{"compound": "gas-phase oxidative-addition pathway from RhCl₃ + NH₃ to RhH(NH₂)Cl₃", "method": "CCSD(T)//ωB97X-D3(BJ)", "remark": "the same calculation in ωB97M-V missed its lab check on activation energies; a ground state's spin is unsure; a large T1 diagnostic; its basis overbinds saddles with such heavy atoms, so the barrier is probably too low", "enthalpy barrier at 298 K with respect to the free reactants on the triplet potential energy surface [kJ/mol]": 55.5}